Computed values

Crystal & Space group & Method & Result \\
\hline
MgTi$_{2}$Ge$_{2}$O$_{9}$ & C2/c & r²SCAN & cell volume per atom 9.9 Å³ per atom \\
Li$_{2}$PtAl intermetallic & F-43m & r²SCAN & shear modulus 41 GPa; modulus of elasticity in tension 106 GPa \\